Computed values

Task: estimate the DFT (r2SCAN) result for the v_Ti^{0} defect in triclinic Cs8Hf2Zr2Ti11GeO35Te (space group P1, no. 1) (Ti-rich conditions).
Answer: formation energy 6.51 eV